DFT results

Calculations on the (10-10) surface of HfMoP [P-62m] (12.0 Å film) with DFT (PBE) yield a mean NN distance of 2.562 angstrom, a distance between the top and bottom atomic planes of the slab of 10.47 angstrom and a separation of the closest pair of atoms of 2.418 angstrom.

With DFT (PBE), we obtain for the (0001) surface of N2 Zr3 [R-3c, No. 167] (7.9-Å-thick slab) a mean NN distance of 2.154 angstrom, a distance between the top and bottom atomic planes of the slab of 6.907 angstrom and a separation of the closest pair of atoms of 2.055 angstrom.

Calculations on the (110) surface of TaW [Pm-3m] (9.2 Å film) with DFT (PBE) yield a mean NN distance of 2.755 angstrom, a distance between the top and bottom atomic planes of the slab of 6.793 angstrom and a separation of the closest pair of atoms of 2.747 angstrom.

With DFT (PBEsol), we obtain for a two-dimensional (2D) nanosheet of Mo1 S8 Ta2 W1 a mean NN distance of 2.413 angstrom, a height difference Δz between the highest and lowest atoms of 3.117 angstrom, a unit cell dimension a of 6.468 angstrom, a lattice constant b of 11.22 angstrom, a mean interatomic distance between tungsten and its 6 nearest neighbouring atoms of 2.409 angstrom and a mean interatomic distance between molybdenum and its 6 nearest neighbouring atoms of 2.413 angstrom.

With DFT (PBE), we obtain for the (010) surface of O4 V1 W1 [Cmmm, No. 65] (6.9-Å-thick slab) a mean NN distance of 1.937 angstrom, a distance between the top and bottom atomic planes of the slab of 6.467 angstrom and a separation of the closest pair of atoms of 1.878 angstrom.

With DFT (PBEsol), we obtain for the (100) surface of β-gallium oxide [C2/m, No. 12] (11.9-Å-thick slab) a mean NN distance of 1.869 angstrom, a distance between the top and bottom atomic planes of the slab of 10.08 angstrom and a separation of the closest pair of atoms of 1.833 angstrom.

With DFT (PBE), we obtain for the (110) surface of Bi1 Li1 Mg1 [F-43m, No. 216] (7.0-Å-thick slab) (remark: doubtful: the cells may differ in a second way, such as a distortion that only some of them made, so their differences needn't come from the stated change) a mean NN distance of 2.772 angstrom, a distance between the top and bottom atomic planes of the slab of 6.531 angstrom and a separation of the closest pair of atoms of 2.701 angstrom.

With DFT (PBE), we obtain for the (11-20) surface of ferroelectric LiNbO3 [R3c] (5.2 Å film) a mean NN distance of 1.878 angstrom, a distance between the top and bottom atomic planes of the slab of 4.407 angstrom and a separation of the closest pair of atoms of 1.781 angstrom.